With r2SCAN+SOC, we obtain for the (100) surface of Nb4Pt (Fmmm) (6.9 Å film) a mean density of states in a window of roughly ±0.2 eV centred on EF of 1.299 states/eV per atom.